zinc-blende BN, (110) surface plane, 7.7 Å slab
functional: DFT (PBE)
electron affinity χ: 4.10 eV
experiment: BN (cubic, F-43m): electron affinity -0.3 eV